Calculated properties

r²SCAN molecular dynamics gives one impact of a neutral 25 eV Xe atom on amorphous SiO2 (1.4 free OH nm⁻²) (perpendicular impact, aimed 0.34 Å laterally from an O atom 0.6 Å beneath the top and 1.46 Å from a Si atom 1.2 Å beneath the top, 0 K slab, at the instant of greatest force on the projectile) (remark: one trajectory, not a mean; a learned potential made the glass) a net force on the projectile of 11.7 eV/Å, a nearest-neighbour projectile–O separation dNN of 2.11 Å and a depth of the projectile relative to the highest host atom (positive below, negative above) of -0.97 Å.
r²SCAN molecular dynamics gives one impact of a neutral 25 eV C atom on bare monoclinic HfO2(-111) (incident along the normal, aimed at a point 0.1 Å from the highest Hf atom, on a line that passes 1.69 Å from O at the top and 0.10 Å from Hf 0.9 Å below the top, slab at 0 K, at the moment of the greatest force on the projectile) (remark: one trajectory, not a mean) a net force on the projectile of 86.8 eV/Å, a nearest-neighbour projectile–Hf separation dNN of 1.20 Å, a depth of the projectile relative to the highest host atom (positive below, negative above) of -0.26 Å and an instantaneous projectile kinetic energy of 1.11 eV.
r²SCAN molecular dynamics predicts that one impact of a neutral 25 eV Ar atom on reconstructed bare β-Si3N4(0001) (incident along the surface normal, impact point 0.1 Å from the centre of the widest gap among the topmost atoms, path 0.24 Å from N at 1.7 Å below the top and 1.54 Å from Si at 1.9 Å below the top, substrate at 0 K, snapshot at maximum force on the projectile) (remark: one trajectory, not a mean) has a net force on the projectile of 24.2 eV/Å, a nearest-neighbour projectile–N separation dNN of 1.75 Å, a depth of the projectile relative to the highest host atom (positive below, negative above) of 0.38 Å and an instantaneous projectile kinetic energy of 9.44 eV.
r²SCAN molecular dynamics gives one impact of a neutral 25 eV Ne atom on freestanding monolayer h-BN (incident along the normal, aimed at a point 0.1 Å from the highest B atom, on a line that passes 0.10 Å from B at the top and 1.38 Å from N at the top, slab at 0 K, at the moment of the greatest force on the projectile) (remark: one trajectory, not a mean) a net force on the projectile of 47.8 eV/Å, a nearest-neighbour projectile–B separation dNN of 1.05 Å, a depth of the projectile relative to the highest host atom (positive below, negative above) of -0.85 Å and an instantaneous projectile kinetic energy of 4.63 eV.